{"compound": "interstitial O near the interface of amorphous Al2O3 on amorphous SiO2", "system": "0.9 Å into the amorphous Al2O3 from interface 2, bonded to 4 Al at charge +2, bonded to 4 Al at charge -2", "method": "HISS", "remark": "one site in one model; a metastable level in HSE06; the glass itself may hold the carrier; the defect moves or rebonds away from this site; not converged with the cell's size; the same calculation in HSE06 missed its lab check", "thermodynamic transition level ε(+1/0) relative to the valence band maximum of amorphous Al2O3 [eV]": 0.66}